compound & space group & case & functional & remark & result \\
\hline
La3Au3AsP2H3 & R3, No. 146 & - & DFT-PBEsol & doubtful: the gap is so narrow that the bands may be inverted & hole mass (harmonic mean over directions) 0.100 m_e \\
nickel(II) selenite & Pnma, No. 62 & -4.5% biaxial (001) strain at constant perpendicular cell length & MACE-MPA-0 (machine-learned potential) & not the ground state & energy relative to the unstrained cell 39.60 meV/atom; mean in-plane stress, positive in tension -13.53 GPa \\
RbTlAu2I4 & I222, No. 23 & - & GAM & doubtful & electron effective mass 0.95 electron masses \\
Ba6CdAu & I4/mmm, No. 139 & - & WC & doubtful: it includes the strain energy of another functional's geometry & formation energy -0.10 eV per atom \\
HgZnSSe & P6_3mc, No. 186 & - & PET-OMat-S (machine-learned potential) & - & lowest optical phonon at the zone centre (negative if imaginary) 26.39 cm⁻¹ \\
Mg4BC & P3m1 & - & r2SCAN+D3(BJ) & - & density of states within about 0.4 eV of the Fermi level 0.274 states/eV per atom \\
tin antimonide & R3m, No. 160 & - & DFT-r2SCAN & - & density of states within about 0.2 eV of the Fermi level 0.090 states/eV per atom \\
Ag3Zn2F7 & I4/mmm & at 8 GPa & DFT-PBEsol & - & hole mass (harmonic mean over directions) 3.062 m_e \\
C34H42N6NiS4 & P-1, No. 2 & pressurized to 0.5 GPa & HSE06+D3(BJ) & - & calculated band gap 1.28 eV \\
Sn2Ge3STe4 & C2/m & - & SevenNet-l3i5 (machine-learned potential) & - & shear modulus (Hill average) 23.10 GPa; Young's modulus (Hill average) 58.58 GPa; Poisson's ratio (Hill average) 0.268; longitudinal speed of sound in a polycrystal 3.501 km/s; transverse speed of sound in a polycrystal 1.972 km/s; elastic Debye temperature 215.4 K \\
RhPt3Cu2Al3 & Pmm2 & - & MACE-MPA-0 (machine-learned potential) & - & formation energy -0.25 eV per atom \\
AgAl2Se4 & P-42m, No. 111 & - & DFT (LDA) & - & density of states within about 0.2 eV of the Fermi level 0.473 states/eV per atom; shear modulus (Hill average) 15.03 GPa; Young's modulus (Hill average) 40.49 GPa; elastic constant C11 61.95 GPa; elastic constant C12 47.75 GPa; elastic constant C13 29.81 GPa \\
La2Ir4GeSi3 & P-4m2, No. 115 & under biaxial strain of -2.4% in the (001) plane & DFT-r2SCAN & doubtful & density of states within about 0.2 eV of the Fermi level 0.542 states/eV per atom \\
Ti2HfMoC4 & C2/m, No. 12 & at the lattice parameters of Ti2VMoC4 & rMS-RPBEl & - & density of states within about 0.2 eV of the Fermi level 0.295 states/eV per atom \\
Pt2ZnSi2 & P-3m1, No. 164 & pressurized to 8 GPa & r2SCAN+SOC & - & volume 14.9 Å³ per atom \\
Mo4Pd3Pt & Fmm2, No. 42 & - & MACE-MPA-0 (machine-learned potential) & - & shear modulus (Hill average) 92.68 GPa; Young's modulus (Hill average) 245.8 GPa; Poisson's ratio (Hill average) 0.326; longitudinal speed of sound in a polycrystal 5.414 km/s; transverse speed of sound in a polycrystal 2.751 km/s; elastic Debye temperature 370.4 K \\